First-principles data

According to r²SCAN, the H-decorated Si dangling-bond defect (two Si-Si back bonds, one Si-O back bond) close to the Si(001)-SiO2 interface (at a depth of 1.3 Å in the Si from interface 1) (remark: one site in one model; a lower structure may be missing; the same calculation in HSE06 missed its lab check) has a binding energy (positive = bound) relative to interstitial H located 7.1 Å into the Si, with the Fermi level at the Si valence band maximum of 2.36 eV, a H binding energy referenced to an interstitial site 7.1 Å inside the Si (Fermi level at the center of the Si bandgap, positive if favorable) of 2.74 eV and a binding energy E_B in the n-type limit (E_F at the Si CBM, reference: H interstitial 7.1 Å into the Si, positive means bound) of 2.76 eV. According to rev-vdW-DF2, H loss from adsorbed CH3NCH2 to give CH2NCH2* and H* on β-Mo2N(001) with Mo/N termination (remark: this method missed its lab check) has an E_TS − E_IS, with the adsorbed reactant as initial state of 0.62 eV and a saddle-point energy with respect to the gaseous reactant of -1.88 eV. According to r²SCAN + transition-state theory with r²SCAN vibrations, Ca_i in orthorhombic CaSi (Cmcm) (remark: this method missed its lab check on diffusion in compounds; uses lower magnetic states in which it wasn't relaxed) has a log₁₀ of the defect's own diffusivity parallel to c (cm²/s, not multiplied by defect concentration) at 300 °C of -12.3. According to r²SCAN+rVV10, butanal adsorbed on hydroxylated monoclinic ZrO2(-111), with 4.5 bridging OH per nm² (1.33 nm² cell) (remark: includes a rearrangement of the surface) has a Δμ_z of the cell on adsorption, with z along the outward normal and positive meaning positive end outward of 0.33 e Å, a ZPE correction to the adsorption energy of 0.07 eV and a harmonic adsorption entropy at 250 °C and 1 bar of -187 J/(mol K). According to r²SCAN+rVV10, a Co atom (in C6H5CoO; bonded to 6 C, and to 2 Ir of the surface) of reacted CoCp(CO)2 (split into C6H5CoO (on Ir) and CO (on Ir)) on O-covered Ir(111) (0.25 ML, fcc sites, 2×2) (θ = 0.98 nm⁻²) (remark: other products may be lower) has a shortest Co–C bond length of 1.80 Å, a longest Co–C bond length of 2.09 Å, a bond length between adsorbate Co and surface Ir of 2.52 Å and a vertical offset Δz from the highest non-H atom of the pre-adsorption surface of 1.0 Å. At the RPBE on r²SCAN geometries level, vacancy-mediated migration of nickel in trigonal Nb2N (P-31m) (substituting for Nb, as a complex with a vacant Nb site) (remark: not checked against measurements; activation energies built on it missed their lab check) shows an activation energy for migration within the (001) plane of 2.83 eV, an upper bound on the migration barrier for three-dimensional diffusion of 2.90 eV and an energy of the highest solute–vacancy exchange transition state above the lowest-energy solute–vacancy pair of 1.37 eV. According to r²SCAN, a Si dangling orbital (•Si≡Ge2Si) in the near-interface region of HfO2/SiO2 on (001)-oriented Si0.75Ge0.25 strained to the Si lattice (0.6 Å into the Si0.75Ge0.25 from interface 4, the lower (001) face of Si0.75Ge0.25 against SiO2, total charge +1, reaction: Si-H + H on an anion → bare Si + H2) (remark: one path at one site in one model; the same calculation in HSE06 missed its lab check) has an activation barrier in the forward direction of 0.41 eV. At the PBE0-D3(BJ)//ωB97X-D3(BJ) level, the gas-phase ion-pair formation e⁻ + Si(SiCl3)Cl2 → Si(SiCl3)Cl⁺ + Cl⁻ + e⁻ (remark: not checked against measurements) shows a reaction threshold energy from thermochemistry at 0 K of 8.44 eV. At the r²SCAN+rVV10 level, polar orthorhombic HfO2 (space group 29) with a cation-site Sn fraction of 6.25% (Hf30Sn2O64 SQS (one configuration), (111) film, in-plane strain +2% biaxial, single domain, long axis labelled 1, polarization axis labelled 3 with its sense taken from the fluorite parent) (remark: not checked against measurements) shows a C44 of 91 GPa, a C55 of 67 GPa and a C66 of 118 GPa. According to HSE06 on r²SCAN geometries, a Ga atom (neighbours O at 1.82, 1.84, 1.89 and 1.91 Å; nearest metal Ga at 2.82 Å; 5.13 Å from the defect) at an O vacancy holding one H (charge 0; as H on metal; the missing O was bonded to 3 Ga; nearest metals Ga at 1.9 Å, Ga at 2.0 Å, Ga at 2.4 Å, Ga at 3.4 Å and Ga at 3.6 Å) in amorphous-phase Ga2O3 (remark: not checked against measurements; a learned potential made the glass; it may ionize in a larger cell; this method's Ga and In couplings were 30 to 70% too small in two measured radicals; the isotropic part lacks core polarization; this form is never the stable one in HSE06) has a ⁶⁹Ga isotropic hyperfine coupling constant of 114 MHz, a principal value of A(⁶⁹Ga) with the smallest magnitude of 112 MHz, an intermediate-magnitude principal value of the ⁶⁹Ga hyperfine tensor of 113 MHz and a ⁶⁹Ga hyperfine tensor eigenvalue of greatest magnitude of 116 MHz. According to B3LYP-D4/C-PCM, the third transition state in the aqueous cleavage of the Si-N bond of Si(NH2)3-N(CH3)2 (a cluster model of SiCN) by F⁻ (3 further explicit waters, etchant at 1 mol/L, associative path; at this point: Si-N breaks) has a r(Si–N_leaving) of 2.907 Å and a modulus of the imaginary frequency ω_i of 117 cm⁻¹. At the ωB97M-V//ωB97X-D3(BJ) level, gaseous CF3CF2CH3 (name: 1,1,1,2,2-pentafluoropropane) (remark: the ion is at best metastable) shows a C 2p contribution to the orbital occupied by the extra electron in the strongly stretched anion of 51 %, a F 2p contribution to the orbital occupied by the extra electron in the strongly stretched anion of 33 %, a H 1s contribution to the orbital occupied by the extra electron in the strongly stretched anion of 6 %, a share of the extra electron's orbital in the much stretched anion that lies outside the free atoms' occupied shells of 5 % and a root-mean-square radius of the extra electron's orbital in the much stretched anion of 1.6 Å. At the HSE06 + Boltzmann transport with a constant mean free path level, tetragonal YCuSb2 (P4/nmm) (DFT-r2SCAN optimised crystal structure) (remark: not checked against measurements) shows a transverse orbital magnetoresistance Δρ/ρ at Bλ = 100 T nm (averaged over three axes) of 2.1 %, a transverse orbital magnetoresistance Δρ/ρ at Bλ = 1000 T nm (averaged over three axes) of 61 %, an orbital Δρ_∥/ρ_0 averaged over three axes at Bℓ = 100 T·nm of 1.5 % and an orbital Δρ_∥/ρ_0 averaged over three axes at Bℓ = 1000 T·nm of 29 %. According to ωB97X-D3(BJ), gaseous Ru(CO)3(PF3)⁻ (doublet, anion of: tricarbonyl(trifluorophosphine)ruthenium) has a shortest Ru–C bond length (central atom to ligand) of 1.880 Å, a longest Ru–C distance from the central atom to a ligand of 1.917 Å, a Ru–P separation of 2.140 Å, a smallest C–Ru–C bond angle of 97 °, a widest C–Ru–C angle of 151 ° and a minimum C-Ru-P angle of 98 °. At the GGA-PBEsol level, layered hexagonal (held flat) Al0.75Sc0.25N with Ga on 8.33% of the cation sites (clamped to the wurtzite phase's (0001) plane at +1% biaxial strain, one quasi-random Al32Sc12Ga4N48 cell) (remark: not checked against measurements) shows an energy relative to the wurtzite film of 203.0 meV per formula unit. According to r²SCAN+rVV10, a 5-layer stack of BN in Ab Bc Ab Bc Ab stacking (stacking listed bottom to top, anions in uppercase) (remark: not checked against measurements) has a VBM energy at K with the top-side vacuum level set to zero of -6.091 eV, a layer-projected weight of the valence band maximum (VBM) on layer 1 from the bottom of 48 %, a layer-projected weight of the valence band maximum (VBM) on layer 2 from the bottom of 0.00 %, a layer-projected weight of the valence band maximum (VBM) on layer 3 from the bottom of 4 %, a layer-projected weight of the valence band maximum (VBM) on layer 4 from the bottom of 0.00 % and a layer-projected weight of the valence band maximum (VBM) on layer 5 from the bottom of 48 %.